Computed values

We ran r2SCAN with HSE06 band edges on the N_O defect in Ca₂MgO₃ (calcium magnesium oxide) [#164] (Wyckoff 2d, x = 1/3, y = 2/3, z = 0.85) and found that its transition level above valence band (0/-1) is 2.49 eV and its transition level below conduction band (0/-1) is 3.24 eV.

We ran r2SCAN+rVV10 with HSE06 band edges on As on Ge's site in PdGeO4 [C2/m] (remark: further charges may be stable) and found that its transition level above valence band (+1/0) is 2.08 eV and its transition level below conduction band (+1/0) is 1.04 eV.

We ran HSE on the Br_S defect in Al₄P₆S₁₈ [#5] (4c (0.08, 0.02, 0.76)) and found that its transition level above valence band (+1/0) is 1.97 eV, its transition level below conduction band (+1/0) is 1.24 eV, its transition level above valence band (0/-1) is 1.97 eV and its transition level below conduction band (0/-1) is 1.24 eV.

When the F_Se defect in ordered CuGaSe₁.₅S₀.₅ [#5] (site 2a: 0 0.74 0) is calculated with r2SCAN with HSE06 band edges, the transition level above valence band (+1/-1) is 1.10 eV and the transition level below conduction band (+1/-1) is 0.44 eV.